First-principles data

When a pair of neutral Mg and Si atoms in vacuum (lowest state identified, negative values mean the silicon end is negative) is calculated with scalar-relativistic r²SCAN, the dipole moment (1.4 Å apart) is -2.19 D, the dipole moment (1.5 Å apart) is -2.56 D, the dipole moment (1.6 Å apart) is -1.67 D, the dipole moment (1.8 Å apart) is -2.33 D, the dipole moment (2 Å apart) is -2.75 D and the dipole moment (2.2 Å apart) is -3.04 D.
We ran ωB97M-V without VV10//ωB97X-D3(BJ) on gaseous Ru(acac) (name: (acetylacetonato)ruthenium) (remark: a ground state's spin is unsure) and found that its dipole moment is 0.86 D.
We ran ωB97M-V without VV10//ωB97X-D3(BJ) on gaseous NO3 (name: the neutral radical of the nitrato ligand) and found that its dipole moment is 0.12 D.
We ran PBE0-D3(BJ) on gaseous As(hmds)3 (hmds: bis(trimethylsilyl)amido) and found that its dipole moment is 0.29 D, its HOMO energy is -5.92 eV, its computed HOMO-LUMO gap is 5.62 eV, its zero-point energy is 1817.8 kJ/mol, its standard entropy at 298 K is 1082 J/(mol K) and its harmonic wavenumber of the strongest infrared band is 870 cm-1.
When a pair of neutral Mg and Re atoms in vacuum (lowest state identified, negative values mean the rhenium end is negative) is calculated with scalar-relativistic r²SCAN, the dipole moment (1.2 Å apart) is -1.20 D, the dipole moment (1.3 Å apart) is -1.09 D, the dipole moment (1.4 Å apart) is 1.94 D, the dipole moment (1.5 Å apart) is -0.61 D, the dipole moment (1.6 Å apart) is -1.18 D and the dipole moment (1.8 Å apart) is -1.25 D.
When gaseous RhH(SiHCl2)Cl(CO) is calculated with ωB97X-D3(BJ), the dipole moment is 2.65 D.
We ran PBE0-D3(BJ) on gaseous Mg(acac)2(CO) (acac: acetylacetonato) and found that its dipole moment is 0.42 D, its HOMO energy is -6.60 eV, its computed HOMO-LUMO gap is 5.36 eV, its zero-point energy is 610.2 kJ/mol, its standard entropy at 298 K is 635 J/(mol K) and its harmonic wavenumber of the strongest infrared band is 1653 cm-1.
When gaseous ZnCl(iPr-amd) (iPr-amd: N,N'-diisopropylacetamidinato) is calculated with PBE0-D3(BJ), the dipole moment is 5.52 D, the HOMO energy is -6.18 eV, the computed HOMO-LUMO gap is 5.71 eV, the zero-point energy is 644.0 kJ/mol, the standard entropy at 298 K is 539 J/(mol K) and the harmonic wavenumber of the strongest infrared band is 1567 cm-1.